Calculated properties

Calculations on a single Nb_Si substitutional defect in the first atomic layer of CsCl-type RuSi(110) with mixed Ru/Si termination with rev-vdW-DF2 yield a vertical offset of Nb above the highest atoms of the clean substrate of 0.11 Å, a Nb off-centering distance of 0.11 Å, a Nb–Ru nearest-neighbour distance of 2.64 Å, a Nb–Si nearest-neighbour distance of 2.86 Å, a QTAIM charge of Nb of 1.14 e and a maximum displacement of the host atoms of 0.13 Å.
With rev-vdW-DF2, we obtain for substitutional Nb at the Ta site 0.8 Å below the Si-terminated TaSi2(10-12) surface a vertical offset of Nb above the highest atoms of the clean substrate of -0.77 Å, a Nb off-centering distance of 0.02 Å, a Nb–Si nearest-neighbour distance of 2.56 Å, a Nb–Ta nearest-neighbour distance of 3.22 Å, a QTAIM charge of Nb of 0.78 e and a maximum displacement of the host atoms of 0.02 Å.
With rev-vdW-DF2, we obtain for substitutional Nb at the Si site 2.1 Å below the Sc-terminated ScSi(010) surface (lattice constants c < a < b, Nb shifts off the site in the relaxed structure) (remark: a host atom moved far off its site) a vertical offset of Nb above the highest atoms of the clean substrate of -1.39 Å, a Nb off-centering distance of 1.02 Å, a Nb–Si nearest-neighbour distance of 2.58 Å, a Nb–Sc nearest-neighbour distance of 2.71 Å, a QTAIM charge of Nb of -0.64 e and a maximum displacement of the host atoms of 1.39 Å.
With rev-vdW-DF2, we obtain for Nb substituting for one Si atom 5.4 Å below the Si-terminated (021) surface of TiSi2 in the C49 structure (axes a < c < b) (remark: the real surface would probably be partly covered by its own adatoms) a vertical offset of Nb above the highest atoms of the clean substrate of -5.68 Å, a Nb off-centering distance of 0.64 Å, a Nb–Si nearest-neighbour distance of 2.65 Å, a Nb–Ti nearest-neighbour distance of 2.66 Å, a QTAIM charge of Nb of 0.34 e and a maximum displacement of the host atoms of 0.31 Å.